Calculated properties

crystal & symmetry & case & theory & remark & result & experiment \\
\hline
2H-WSe₂ & - & substitutional Mo on the W site, 2H polytype, at the measured lattice, charge 0, atom: W with 6 Se at 2.52 to 2.53 Å, 3.3 Å from the defect & HSE06 ΔSCF on r2SCAN geometries & such values missed their lab check, which had only other elements & W 4f core-level shift (CLS) referenced to the ideal bulk crystal 0.01 eV & - \\
a-SiO₂ (4.1 OH/nm²) & - & reaction Ru(dmbd)(CO)3 → Ru(dmbd)(CO)2* + CO (Ru(dmbd)(CO)3 = tricarbonyl(2,3-dimethylbutadiene)ruthenium) at a full inhibitor layer of butylphosphonic acid (bound by BuPO3H2 + OH* → PC4H10O3* + H2O; 3.4 per nm²), less one molecule per cell,, A = 1.45 nm², P = 10 Pa & transition-state theory on r2SCAN+rVV10 & not checked against measurements; from a constrained structure, not a true saddle; one patch of a glass that a learned potential made; the constraint may raise the top; the slab has a lower form; the true top may be higher; with estimated vibrations & base-10 logarithm of the Arrhenius A factor for reaction from the adsorbed precursor state in s⁻¹ at 250 °C 13.7; log10 k_fwd (k_fwd in s⁻¹, adsorbed reactant) at 250 °C -14.3 & - \\
zero-bias junction of FE Hf₀.₅Zr₀.₅O₂(001) (Pca2_1) with Ti-terminated TiN(111) on both sides & - & 8 cation planes thick, ordered alloy, rock-salt TiN strained to fit the film, abrupt single-domain model, polarization counted from cubic fluorite, with 1/2 F added for each outermost cation at its top interface, at the bottom electrode & r2SCAN+rVV10 & this method missed its lab check; sensitive to spin; includes any change in the interface's bonding & change in the interfacial barrier E_C − E_F on ferroelectric switching (P away from minus toward the electrode) 0.41 eV; Δφ_Bn on switching P from pointing toward the electrode to pointing away from it, scaled to the thick-film limit 0.43 eV; λ_eff of the electrode/film interface 0.035 Å & - \\
one Ru adatom on freestanding monolayer h-BN with a ring vacancy of six atoms whose 6 edge atoms each bear one H & - & initial adsorption site, periodic layer of 72 atoms per supercell & r2SCAN+rVV10 & - & energy of the highest occupied state referenced to the atom-side vacuum level -4.38 eV; ε_LUMO relative to E_vac on the atom's side -2.46 eV & - \\
a single Ni adatom at a B step (with a triangular microfacet) of Ni(111) & - & - & RPBE & - & step-foot site energy referenced to the terrace -0.656 eV & - \\
ferroelectric orthorhombic HfO₂ & - & O monovacancy paired with substitutional N on the O site, charge 0, spin 1/2, on the O site with 3 Hf at a mean 2.10 Å and the O site with 4 Hf at a mean 2.18 Å, about C1 symmetry, nucleus: O with 3 Hf at 2.06 to 2.15 Å, 2.1 Å from the atom with the most spin & r2SCAN on HSE06 geometries & the electron may be partly the host's own & C_Q(¹⁷O) 1.07 MHz; Voronoi atomic spin population ρ 0.046 electrons & - \\
zinc blende Si₀.₅Ge₀.₅ & - & Si monovacancy paired with substitutional B on the Si site, an ordered alloy, charge 0, spin 1/2, about Cs symmetry, nucleus: Ge with 3 Si at 2.40 to 2.41 Å, with the most spin & DD-PBE0 on HSE06 geometries & the isotropic part lacks core polarization & isotropic component of the germanium-73 hyperfine tensor -148 MHz; ⁷³Ge dipolar hyperfine constant T (A∥ = a_iso + 2T) -16.2 MHz & - \\
TS1 for Nb-O cleavage of NbO(OH)₂-ONbO(OH)₂ (Nb₂O₅ cluster model) by aqueous F⁻ & - & 3 further explicit waters, etchant at 1 mol/L, a path on which the metal first binds the new group; at this point: Nb-F forms & ωB97M-V/SMD//B3LYP-D4 & - & Wiberg bond index (WBI) for the Nb-O bond to the departing group 0.86; IAO charge on the central Nb atom 1.86 e; IAO atomic charge on the departing O atom -0.82 e; bond order (Wiberg) of the nascent Nb–F bond 0.06 & - \\
clean Si(001)-2×1 & - & reaction PH2C(CH3)3(g) → PHC(CH3)3* + H* (dissociative adsorption) at neighbouring atoms of two dimers in one row (bare Si and bare Si), 2.36 nm² cell & r2SCAN+rVV10 & - & ZPE(TS) − ZPE(adsorbed state) -0.12 eV; ZPE contribution to the saddle-point energy relative to the separated reactants -0.08 eV; ZPE correction to the adsorption energy of the unreacted adsorbed state 0.04 eV & - \\
heavily doped Ge (Fd-3m) with P substituting for 1.85% of the host atoms (8.1×10²⁰ cm⁻³) & - & periodically doped with neutral impurities, r2SCAN cell parameters from before doping, excluding SOC, CB edge read at the L point & HSE06 on r2SCAN geometries & not checked against measurements; the sampled k-points may miss some valleys & Fermi energy above the conduction band edge for jellium doping of the pure host to the same electron density 0.435 eV & - \\
a 3-atom Ru cluster on bare β-Mo2N(001) & - & lowest heaped or upright form & PBEsol & the heaped form may be barely stable, or a saddle & minimum Ru–Ru distance within the cluster 2.29 Å; d_min to surface N 1.98 Å; cluster net charge from Bader analysis -0.59 e; Σm_Hirshfeld over the cluster atoms (spin only) 1.5 μ_B; E_adh (vs. isolated cluster at its as-adsorbed geometry, positive if bound) 8.36 eV & - \\
a free-standing (-101) film of 8 cation layers cut from monoclinic (P21/c) Hf0.5Zr0.5O2 & - & Hf and Zr in alternate planes, with 1 × (3 O replaced by 2 N) on each face per 35 Å² cell & one-shot HSE06 on r2SCAN+rVV10 orbitals and geometries & this method missed its lab check; the k-mesh can miss a band edge & bulk-referenced ionization potential (average of the two surfaces) 7.71 eV & - \\
Si2 Zr1 & No. 63 & - & PBEsol on rescaled r2SCAN geometries & - & enthalpy of formation -0.8 eV atom⁻¹ & formation enthalpy = -159.4 kJ/mol (orthorhombic, 298 K) \\
amorphous 10:1:1 indium-gallium-zinc oxide & - & O atom (bonded to 3 In; 2.94 Å from the defect) at interstitial H (charge +1; as a hydroxyl; nearest metals Zn at 2.2 Å, In at 2.5 Å, In at 2.6 Å, In at 2.7 Å and In at 2.9 Å) & HSE06 on r2SCAN geometries & such values missed their lab check; a learned potential made the glass; the sign means little, as η is near 1 & oxygen-17 quadrupolar coupling C_Q 5.05 MHz & - \\
the reaction RhO(cod)* → RhO* + cod* on Rh(211) & - & cod: 1,5-cyclooctadiene & rev-vdW-DF2 & this method missed its lab check & activation barrier relative to the adsorbed reactant 0.64 eV & - \\
one H substituting for O in amorphous In₂O₃ & - & 5 sites averaged, 3 In around the site & HSE06 & a learned potential made the glass; not checked against measurements; in r2SCAN it would probably ionise first at some sites & lowest single-hop barrier from metal-bound H to hydroxyl, charge state +1 1.11 eV & - \\
reaction H₂* + Cl* → HCl* + H* on Si-terminated TaSi₂(101̄2) & - & - & optB88-vdW//rev-vdW-DF2 & not checked against measurements & reaction energy for separately adsorbed reactants and products 0.83 eV & - \\
C₂H₃⁺ + F + 2e⁻ channel in electron ionization of gaseous C₂H₃F & - & parent molecule: fluoroethylene & PBE0-D3(BJ)//ωB97X-D3(BJ) & - & thermochemical reaction threshold ΔE(0 K) 13.94 eV & - \\
ordered Sc₀.₁₂₅Al₀.₈₇₅N & No. 8 & substitutional W on the Al site, chemically ordered alloy, 2a site, 4 N neighbors, mean bond length 1.91 Å, elemental reservoirs & HSE06 & a hybrid suits this metal reservoir poorly; not checked against measurements & ΔE_f(q = -1) with the Fermi energy at the VBM 10.11 eV; ΔE_f(q = -2) with the Fermi energy at the VBM 14.97 eV & - \\
one Cl atom replacing one O atom in a-Ga₂O₃ & - & mean of the values at the individual sites & HSE06 (relaxed in HSE06) & a learned potential made the glass; not checked against measurements & energy change on filling the oxygen vacancy from ½Cl₂ (charge 0 before and +1 after, Fermi level at the conduction band edge, negative if favourable) -0.26 eV; energy change on filling the oxygen vacancy from ½Cl₂ (charge +2 before and +1 after, Fermi level at the conduction band edge, negative if favourable) -2.25 eV & - \\
Al (553) surface & No. 225 & off-cut from (111), not reconstructed & LDA on rescaled PBEsol geometries & not checked against measurements & surface energy 1.1 J/m² & Al (Fm-3m): mean surface energy = 0.98 J/m² \\
substitutional Mn at a site 1.8 Å below the Ir(100) surface & - & - & BEEF-vdW on rescaled rev-vdW-DF2 geometries & the same calculation in rev-vdW-DF2 missed its lab check on pure metals; the real surface reconstructs, unlike this one & energy of substituting a free manganese atom for iridium, with the removed atom going to solid iridium -4.09 eV; segregation energy relative to the equivalent site 3.8 Å below the surface (negative if this site is favored) -0.24 eV & - \\
an isolated pair of neutral V and Ni atoms & - & lowest electronic state found, positive if the Ni end is positive & scalar-relativistic r2SCAN & - & permanent dipole moment (PDM) at R = 1.1 Å -3.39 D; permanent dipole moment (PDM) at R = 1.2 Å -0.65 D; permanent dipole moment (PDM) at R = 1.3 Å -0.82 D; permanent dipole moment (PDM) at R = 1.4 Å -1.04 D; permanent dipole moment (PDM) at R = 1.5 Å -1.31 D; permanent dipole moment (PDM) at R = 1.6 Å -1.56 D & - \\
TiSi2 & Fddd & C54 structure, axes b < a < c, in shear on (011) along [0-11], other stresses relaxed & r²SCAN & - & ρv² of the slowest elastic wave under 21% shear strain 4.5 GPa & - \\
gaseous AlCl(NHtBu) & - & name: (tert-butylamido)chloroaluminium & ωB97M-V without VV10//ωB97X-D3(BJ) & not checked against measurements & α_iso (static, electronic) 15.9 Å^3 & - \\
Al2 Pt1 & No. 225 & F at a vacancy trap on the Pt sublattice, relative to the defect-free crystal, F adjacent to 2 Al, HF as F source and H₂ as by-product, pure Pt as reservoir for the removed Pt & r²SCAN & not checked against measurements & solution energy without ZPE correction 2.49 eV; heat of solution with zero-point correction 2.42 eV & - \\
amorphous 2:3:1 indium-gallium-zinc oxide & - & In atom (neighbours O at 2.07, 2.10, 2.11, 2.12 and 2.20 Å; nearest metal Ga at 3.11 Å; 5.01 Å from the defect) at an O vacancy (charge +1; the missing O was bonded to 3 In; nearest metals In at 1.7 Å, In at 2.2 Å, In at 2.3 Å, Ga at 3.1 Å and Zn at 3.4 Å) & LAK on r2SCAN geometries & not checked against measurements; a learned potential made the glass; the isotropic part lacks core polarization; this form is never the stable one in HSE06 & Fermi contact term for ¹¹⁵In 121 MHz; A_min(¹¹⁵In) (hyperfine principal value of smallest magnitude) 116 MHz; principal ¹¹⁵In hyperfine coupling constant of intermediate magnitude 117 MHz; largest-magnitude principal value of the ¹¹⁵In hyperfine tensor 129 MHz & - \\
Pd2 Si1 & No. 189 & substitutional Si on the Pd sublattice paired with a single Pd vacancy & r²SCAN & not checked against measurements; its lowest form is 2 × Pd vacancy plus Si interstitial; the vibrations may not be converged with the k-points; a lower path may exist; may depend on the cell's size; the crystal distorts easily, so it may depend on the cell; may be far off, as the crystal is nearly unstable & harmonic TST attempt frequency (Vineyard) for hops along c 600 THz & - \\
Y-substituted wurtzite GaN (33.3% cation-site substitution) & - & (0001) film, -3% biaxial strain, one Ga₃₂Y₁₆N₄₈ SQS & r²SCAN & not checked against measurements & piezoelectrically stiffened longitudinal sound velocity along the c axis 6.84 km s⁻¹ & - \\
amorphous InGaZnO4 of low density (4.75 g/cm³) & - & O atom (bonded to 4 In at 2.08 to 2.56 Å), defect-free, quenched sample 1 & r²SCAN & such values missed their lab check; a learned potential made the glass & oxygen-17 quadrupolar coupling C_Q 2.13 MHz; electric field gradient asymmetry parameter 0.59 & - \\
Al-doped HfO2/SiO2 on Si(001) & - & O atom (bonded to 1 Si at 1.60 Å and 1 Hf at 1.99 Å with an angle of 129°; 2.4 Å into the amorphous SiO2 from the SiO2/HfO2 interface nearest the channel's upper face) in a stack & HSE06 ΔSCF & atoms' shifts narrowly missed their lab check; one small model of the interface & O 1s core-level shift (CLS) from the average BE inside the amorphous SiO₂ covering the channel's upper face -1.31 eV & - \\
Ge1 P3 & No. 166 & r2SCAN-relaxed structure & PBEsol + Boltzmann transport with a constant mean free path & not checked against measurements & orbital MR (B ⊥ I, Bλ = 100 T nm, three-axis average) 0.79 %; orbital MR (B ⊥ I, Bλ = 1000 T nm, three-axis average) 27 %; orbital magnetoresistance with field parallel to current (average of three axes, B times mean free path = 100 T nm) 0.42 %; orbital magnetoresistance with field parallel to current (average of three axes, B times mean free path = 1000 T nm) 16 % & - \\